First-principles data

With PET-MAD-S 1.6 (machine-learned potential), we obtain for CsRb2AuC4N4 [Cc, #9] a K0 of 15 GPa.

With MACE-MPA-0 (machine-learned potential), we obtain for CaSnO3 [R-3] a formation energy per atom of -2.4 eV/atom.

Calculations on the cesium zinc bismuth arsenide CsZn4BiAs2 [P4/mmm, #123] with LDA yield a lowest ω_opt(Γ) (< 0 if imaginary) of -51.12 1/cm.

With r2SCAN, we obtain for MnCoNi4 intermetallic [Pmmm, #47] a DOS near EF (about ±0.4 eV) of 0.869 states/eV per atom, a spin polarization near EF of -61.01 % and a largest on-site spin moment of 3.610 Bohr magnetons.

With AM05, we obtain for cubic trisilicon tetranitride a calculated Eg (direct) of 3.356 eV. Experimentally, it has a band gap of 4.8 eV (c (cubic)).

With PBEsol+DMFT, we obtain for La2AuNi2 intermetallic [Immm, #71] a maximum long-time d-shell magnetic moment in the paramagnetic phase of 0.073 Bohr magnetons, a maximum short-time (τ = 0) d-shell moment of 1.007 Bohr magnetons and a quasiparticle mass renormalisation of 1.198.

With PBEsol, we obtain for the zinc tin lead antimonide Zn2SnPbSb4 [I-4, #82] (P = 3 GPa) an average volume per atom of 30 Å³/atom.

With GW (G₀W₀@r2SCAN), we obtain for AgInGa4Te4Se4 [P-42m, #111] a calculated band-gap energy of 1.4 eV.